alpha-Al2O3 in R-3c, phosphorus at the aluminum position, spin-polarized, total moment 0 μB at charge state 0 and 1 μB at charge state -1 by hybrid DFT (HSE06) → mass-weighted atomic displacement between the relaxed 0 and -1 charge states 3.52 amu^½ Å, maximum displacement of any atom between the q = 0 and q = -1 geometries 0.35 Å
hexagonal La2O3 in P-3m1, manganese at the lanthanum position, net spin moment: 3 μB for charge +1, 4 μB for charge 0, metastable defect configuration for charge 0 by DD-r²SCAN (remark: one charge is never the lowest (negative U)) → mass-weighted atomic displacement between the relaxed +1 and 0 charge states 2.92 amu^½ Å, maximum displacement of any atom between the q = +1 and q = 0 geometries 0.26 Å
InGaZnO4 in P2/m, lithium-vacancy pair (Li_Zn–V_O), cations ordered, O site, first shell of 3 In + 1 Zn with mean distance 2.12 Å, m_tot = 0 μB at q = +1 and 1 μB at q = 0, metastable (not lowest-energy) state at q = +1 by DD-r²SCAN (remark: one charge is never the lowest (negative U)) → mass-weighted atomic displacement between the relaxed +1 and 0 charge states 4.18 amu^½ Å, maximum displacement of any atom between the q = +1 and q = 0 geometries 0.18 Å
α-GaN, vacancy-hydrogen pair (V_Ga–H_i), spin-polarized, total moment 1 μB at charge state +1 and 2 μB at charge state 0 by DFT (r2SCAN) (remark: the spin is unsure; may be a broken-symmetry spin state) → mass-weighted atomic displacement between the relaxed +1 and 0 charge states 1.31 amu^½ Å, maximum displacement of any atom between the q = +1 and q = 0 geometries 0.09 Å
monoclinic HfO2 in P21/c, F on O's site next to a vacancy of O, on the O site with 4 Hf neighbours at a mean 2.20 Å and the O site with 3 Hf neighbours at a mean 2.08 Å, net spin 1 μB at charge +2 and 0 μB at charge +1, in a metastable form at charge +2 by DFT (r2SCAN) (remark: the pair isn't bound at some charges) → mass-weighted atomic displacement between the relaxed +2 and +1 charge states 2.84 amu^½ Å, maximum displacement of any atom between the q = +2 and q = +1 geometries 0.10 Å
Si-I, germanium–vacancy pair (Ge_Si–V_Si), spin-polarized, total moment 0 μB at charge state +2 and 1 μB at charge state +1 by DFT (r2SCAN) (remark: one charge would lose its carrier to a band) → mass-weighted atomic displacement between the relaxed +2 and +1 charge states 1.92 amu^½ Å, maximum displacement of any atom between the q = +2 and q = +1 geometries 0.16 Å
Ge-I, substitutional cobalt, spin-polarized, total moment 0 μB at charge state +1 and 1 μB at charge state 0 by HISS (remark: may be a broken-symmetry spin state; one charge would lose its carrier to a band; this level is far from its measurements) → mass-weighted atomic displacement between the relaxed +1 and 0 charge states 1.03 amu^½ Å, maximum displacement of any atom between the q = +1 and q = 0 geometries 0.03 Å
β-Ga2O3 in C2/m, As on O's site, on the O site with 3 Ga neighbours at a mean 1.91 Å, net spin 1 μB at charge +2 and 0 μB at charge +1, in a metastable form at charge +1 by HISS (remark: one charge is never the lowest (negative U)) → mass-weighted atomic displacement between the relaxed +2 and +1 charge states 3.28 amu^½ Å, maximum displacement of any atom between the q = +2 and q = +1 geometries 0.18 Å
4H-SiC, calcium at the silicon position, at the k site of Si, total magnetic moment 1 μ_B for q = +1 and 2 μ_B for q = 0 by DD-r²SCAN (remark: the spin is unsure; may be a broken-symmetry spin state) → mass-weighted atomic displacement between the relaxed +1 and 0 charge states 1.13 amu^½ Å, maximum displacement of any atom between the q = +1 and q = 0 geometries 0.12 Å
zinc-blende SiGe in F-43m, vacancy of Si next to a vacancy of Si, an ordered alloy, net spin 1 μB at charge +1 and 0 μB at charge 0 by hybrid DFT (HSE06) (remark: the same atoms are lower as another defect; it has rearranged away from the named sites; the spin is unsure; may be a broken-symmetry spin state) → mass-weighted atomic displacement between the relaxed +1 and 0 charge states 2.63 amu^½ Å, maximum displacement of any atom between the q = +1 and q = 0 geometries 0.25 Å
beta-Si3N4 in P63/m, Pt on Si's site, net spin 0 μB at charge -2 and 1 μB at charge -3 by HISS (remark: the spin is unsure) → mass-weighted atomic displacement between the relaxed -2 and -3 charge states 4.35 amu^½ Å, maximum displacement of any atom between the q = -2 and q = -3 geometries 0.58 Å
monoclinic ZrO2, ruthenium at the zirconium position, net spin moment: 1 μB for charge -3, 0 μB for charge -4, metastable defect configuration for charge -4 by DD-r²SCAN (remark: one charge is never the lowest (negative U); it has rearranged away from the named sites) → mass-weighted atomic displacement between the relaxed -3 and -4 charge states 3.75 amu^½ Å, maximum displacement of any atom between the q = -3 and q = -4 geometries 0.34 Å
interstitial H near the interface of h-BN on monolayer MoS2, 0.5 Å into the h-BN from interface 1, bonded to 1 N at charge +1, bonded to 1 S at charge -1 by HSE06+D3(BJ) (remark: one site in one model; not converged with the cell's size; this method missed its lab check; includes rebonding) → ΔQ between the relaxed geometries of charge states +1 and -1 9.5 amu^½ Å
zincite (ZnO), zinc vacancy, spin-polarized, total moment 3 μB at charge state +1 and 2 μB at charge state 0 by HISS → mass-weighted atomic displacement between the relaxed +1 and 0 charge states 2.93 amu^½ Å, maximum displacement of any atom between the q = +1 and q = 0 geometries 0.18 Å
wurtzite AlN in P63mc, Ni on Al's site, net spin 2 μB at charge +1 and 3 μB at charge 0 by DFT (r2SCAN) → mass-weighted atomic displacement between the relaxed +1 and 0 charge states 0.82 amu^½ Å, maximum displacement of any atom between the q = +1 and q = 0 geometries 0.09 Å
alpha-quartz SiO2, lead at the silicon position, spin-polarized, total moment 0 μB at charge state 0 and 1 μB at charge state -1 by HISS → mass-weighted atomic displacement between the relaxed 0 and -1 charge states 5.85 amu^½ Å, maximum displacement of any atom between the q = 0 and q = -1 geometries 0.59 Å